| Compound | Symmetry | System | Method | Remark | HOMO position above bulk Ev, both cores considered, bulk bandgap 2.5 eV [eV] | Lowest unoccupied state above the bulk valence band maximum, over both dislocation cores, for a bulk band gap of 2.5 eV [eV] |
|---|---|---|---|---|---|---|
| ZnTe | F-43m | perfect 60° dislocation, dislocation with b = 1/2⟨110⟩ lying along ⟨110⟩ in the (111) slip plane, lowest-lying core structure located, periodic dipole model, 20 Å between cores | dielectric-dependent r2SCAN hybrid on r2SCAN geometries | the same calculation in HSE06 missed its lab check | 0.50 | 2.19 |